manganese replacing nickel at a Σ5 (210)[001] symmetrical tilt boundary in CsCl-structured NiAl, boundary loaded with 5.45 solute atoms per nm² by r2SCAN (remark: the solute changed the boundary's structure) → minimum Mn-Ni distance 2.51 Å, minimum Mn-Al distance 2.60 Å, shortest Mn-Mn contact 2.86 Å, net Bader charge of the Mn solute atom -0.05 e, expansion normal to the boundary relative to the clean boundary 0.32 Å, moment on the Mn solute atom 3.50 μ_B